Calculated properties

The etch step (*O)3Si(OH) + HF(g) → (*O)2SiF(OH) + *OH (HF breaking the Si-O back bond, with a neighbouring group of the surface as the proton's relay) on amorphous SiO2 with a free OH density of 1.4 nm⁻² (at the Si that starts bonded to O at 1.62, O at 1.64, O at 1.64 and O at 1.66 Å, whose 1.64 Å bond breaks, 1.45 nm² cell) was studied in HSE06-D3(BJ)//r2SCAN+rVV10 (remark: not checked against measurements; one patch of a glass that a learned potential made; one site of one small amorphous model; the surface is metastable, as it has a lower form), where its ΔE_ads prior to reaction (< 0 when bound) equals -0.58 eV and its reaction energy ΔE at the best site identified (product minus isolated reactants) equals -2.21 eV.
Within r2SCAN, an In atom (neighbours O at 2.07, 2.11, 2.21, 2.21 and 2.29 Å; nearest metal Zn at 3.32 Å; 5.21 Å from the defect) at an O vacancy holding one H (charge 0; as H on metal; the missing O was bonded to 2 In, 1 Ga and 1 Zn; nearest metals Zn at 1.9 Å, Ga at 2.0 Å, In at 2.5 Å, In at 3.0 Å and In at 3.6 Å) in non-crystalline In–Ga–Zn oxide with [In]:[Ga]:[Zn] = 3:2:1 (remark: a learned potential made the glass; it may ionize in a larger cell; this form is never the stable one in HSE06) is found to have a s-orbital spin population in the atom's PAW sphere of 0.018 electrons, an on-site p spin magnetisation within the PAW radius of 0.006 electrons and a l = 2 spin population in the atom's PAW augmentation sphere of 0.000 electrons.
Within transition-state theory on HSE06-D3(BJ)//r2SCAN+rVV10 with a CCSD(T) cluster correction, the etch step Br2(g) → Br (held as an anion, near the surface but with no covalent bond to it) + Br (on a further Si and its neighbour Si), with the surface's Si-Si parted (the first reaction of Br2 near the Si-Si chain bond of (*Si)(*SiH)2SiBr) on Si(110), with one H on each top Si atom (1.25 nm² cell) (remark: r2SCAN+rVV10 missed its lab check on barriers; a lower path may exist; another bond may react more easily) is found to have a log10 of the forward rate per vacant site (s⁻¹) from the gas at a reactant partial pressure of 1 Torr and 25 °C of -13.5, a log10 of the forward rate per vacant site (s⁻¹) from the gas at a reactant partial pressure of 1 Torr and 250 °C of -6.8, a log10 of the forward rate per vacant site (s⁻¹) from the gas at a reactant partial pressure of 1 Torr and 600 °C of -3.1, a base-10 logarithm of the first-order rate constant in s⁻¹ for reaction of the adsorbed reactant at 25 °C of -8.4, a base-10 logarithm of the first-order rate constant in s⁻¹ for reaction of the adsorbed reactant at 250 °C of 0.4 and a base-10 logarithm of the first-order rate constant in s⁻¹ for reaction of the adsorbed reactant at 600 °C of 5.1.
Within a mean-field microkinetic model on rev-vdW-DF2 (worse than guessing on published processes), thermal ABC-type ALD of Mo5Si3 (A = MoI4, B = SiHCl3, C = H2) on Si-terminated Mo5Si3(110) (doses: 10 Pa for 2 s then 100 Pa for 10 s then 100 Pa for 10 s, with 5 s purges) (remark: this model missed its lab check; growth from the precursor alone may be false; some by-products' volatility is assumed; by-products leave only because the model's crowding weakens their binding; unlimited, CVD-like growth from an endless supply of gas; the outcome rests on a by-product's vapour pressure, which is very unsure) is found to have a net Mo gain per ALD cycle at a substrate temperature of 400 °C of 0.16 atoms/nm² and a net Si gain per ALD cycle at a substrate temperature of 400 °C of 0.082 atoms/nm².
CHCHCCHC adsorbed on Al/Cu-terminated η2-CuAl(001) (axes b < c < a) was studied in rev-vdW-DF2 (remark: this method missed its lab check), where its E_f (vs. CH4(g), H2(g)) equals 6.94 eV.
Within r2SCAN+rVV10, the band of the in-plane vibration of H bonded to three Mo (the 2nd highest in wavenumber of 3 such; 3 modes per cell) at the reacting site after the step SiH2* → SiH* + H* (earlier: SiH4 dissociates at its bond to H, then the fragment gives H to the face) on pristine Mo(110) slab (1.1 nm² cell) (remark: such values missed their lab check in r2SCAN+rVV10; the product may have lower forms) is found to have an intensity-weighted band center in the harmonic approximation of 851 cm-1 and a harmonic freq. (deuterated, H → D) of 602 cm-1.
Within optB88-vdW//rev-vdW-DF2, the reaction Rh(MeCp)(chd)* → Rh(cyclo[CH2CHCHCHCHCH])(MeCp)* + H* on Rh(111) precovered with 10.2 H per nm² (1.57 nm² cell, chd: 1,3-cyclohexadiene) (remark: the same calculation in rev-vdW-DF2 missed its lab check on clean surfaces' barriers; any barrier to entering the layer is left out) is found to have an E_TS − E(gas-phase reactant) of -0.50 eV.
Within HSE06 (relaxed in HSE06), substitutional F at the O site in amorphous InGaZnO4 (remark: a learned potential made the glass; not checked against measurements) is found to have a σ(ΔE_rxn) over sites for filling V_O from ½F2 (q = +2 → +1, E_F = E_C) of 0.40 eV.